| Formula | System | Method | Hf–Cl distance (bond broken in the reaction) [angstrom] | Mayer bond index of the Hf-Cl bond that the reaction cleaves | Al–C distance (bond broken in the reaction) [angstrom] | Mayer bond index of the Al-C bond that the reaction cleaves | Distance between the Hf and C atoms that become bonded in the reaction [angstrom] | Mayer bond order for the hafnium–carbon bond established in the course of the reaction |
|---|---|---|---|---|---|---|---|---|
| intermediate in the gas-phase formation of Hf(CH3)2Cl2 and Al(CH3)2Cl from Hf(CH3)Cl3 and Al(CH3)3 via ligand exchange | total spin 0, having both the existing and the new bonds | ωB97X-D3(BJ) | 2.61 | 0.50 | 2.01 | 0.80 | 2.61 | 0.35 |